Hg3Te2Se in P3112, #151 | G0W0 with spin-orbit coupling | theoretical band gap Eg: 0.93 eV
Fr2Sr2BiAs (francium strontium bismuth arsenide) in P21/m, #11 | HSE06 | theoretical band gap Eg: 1.40 eV